[MACE-MPA-0 (machine-learned potential)] 1T-VS2 [P-3m1], W substituting for V, 1 in 9 (remark: doubtful: it includes the strain energy of another functional's geometry): substitutional energy = 0.56 eV
[r²SCAN] TlSe-type InGaTe2 [I4/mcm, #140], substitutional Hf on the In site (Hf_In), on 1 of 8 sublattice sites: length of lattice vector a = 8.261 angstrom, c-axis lattice parameter = 6.900 angstrom
[HSE] Sr2Pd intermetallic [I4/mcm, #140], (100)-oriented surface, 7.4 Å thick layer: work function Φ = 2.50 eV
[r²SCAN] magnesium orthogermanate (Mg2GeO4) [R-3, #148]: static dielectric constant = 5.8